Computed values

Formula  Symmetry  Method  Result
Na<sub>2</sub>Mn<sub>3</sub>Cl<sub>8</sub>  R-3m  r²SCAN+U+rVV10  calculated density 2.67 g/cm3; energy above the lowest-energy combination of other phases 4 meV per atom
FeVF<sub>4</sub>  Cmmm  r²SCAN+U  calculated density 4.10 g/cm3; energy above the lowest-energy combination of other phases 4 meV per atom
EuCo<sub>2</sub>Os<sub>2</sub>B<sub>4</sub>  P-4  DFT (PBE)  calculated density 10.90 g/cm3; energy above the lowest-energy combination of other phases -4 meV per atom; atomization energy per atom 6.35 eV per atom; density of states at the Fermi level 0.48 per eV per atom
Mn<sub>3</sub>Rh<sub>4</sub>Sb  R-3m  r²SCAN+rVV10  calculated density 9.97 g/cm3; energy above the lowest-energy combination of other phases -18 meV per atom; atomization energy per atom 5.09 eV per atom; density of states at the Fermi level 0.18 per eV per atom
Lu<sub>2</sub>HfO<sub>5</sub>  C2/c  r2SCAN meta-GGA  calculated density 9.32 g/cm3; atomization energy per atom 7.45 eV per atom
CuCrS<sub>2</sub>  R3m  r²SCAN+rVV10  calculated density 4.62 g/cm3; energy above the lowest-energy combination of other phases 14 meV per atom; atomization energy per atom 4.28 eV per atom
CeHf<sub>2</sub>O<sub>6</sub>  I4/mmm  r²SCAN+U  calculated density 9.41 g/cm3; energy above the lowest-energy combination of other phases 104 meV per atom
ScNiGe<sub>2</sub>  Cmcm  r2SCAN meta-GGA  calculated density 6.39 g/cm3; energy above the lowest-energy combination of other phases 70 meV per atom; atomization energy per atom 4.68 eV per atom; density of states at the Fermi level 0.38 per eV per atom
Fe<sub>2</sub>Ir  P-3m1  r2SCAN meta-GGA  calculated density 12.91 g/cm3; energy above the lowest-energy combination of other phases 5 meV per atom; atomization energy per atom 5.66 eV per atom; density of states at the Fermi level 0.30 per eV per atom
TlAl2SbO6  C2/m  r²SCAN+rVV10  calculated density 5.37 g/cm3; energy above the lowest-energy combination of other phases 107 meV per atom; atomization energy per atom 5.27 eV per atom
Cs<sub>2</sub>SiH<sub>6</sub>  Fm-3m  r2SCAN meta-GGA  calculated density 3.22 g/cm3; energy above the lowest-energy combination of other phases -111 meV per atom; atomization energy per atom 2.51 eV per atom
Mn<sub>2</sub>ReCl<sub>7</sub>  C2  r²SCAN+rVV10  calculated density 4.14 g/cm3; energy above the lowest-energy combination of other phases 149 meV per atom; atomization energy per atom 3.63 eV per atom
Rb<sub>3</sub>Au<sub>3</sub>PbSb  R3m  DFT (PBE)  calculated density 6.66 g/cm3; energy above the lowest-energy combination of other phases 67 meV per atom; atomization energy per atom 2.44 eV per atom; density of states at the Fermi level 0.48 per eV per atom
Sr<sub>2</sub>MnTcO<sub>6</sub>  R-3  r2SCAN meta-GGA  calculated density 6.06 g/cm3; energy above the lowest-energy combination of other phases 22 meV per atom; atomization energy per atom 5.52 eV per atom; density of states at the Fermi level 0.15 per eV per atom
GdRe<sub>4</sub>Si<sub>2</sub>  P4<sub>2</sub>/mnm  r2SCAN meta-GGA  calculated density 14.16 g/cm3; energy above the lowest-energy combination of other phases -89 meV per atom; atomization energy per atom 6.70 eV per atom; density of states at the Fermi level 0.52 per eV per atom
LiCo<sub>3</sub>C  Pm-3m  r2SCAN meta-GGA  calculated density 6.11 g/cm3; atomization energy per atom 4.53 eV per atom; density of states at the Fermi level 0.319 per eV per atom